Crystal, Symmetry, Functional, ΔE_f [eV per atom]
ordered Mg0.75Hg0.25O, No. 12, MACE-MPA-0 (machine-learned potential), -2.10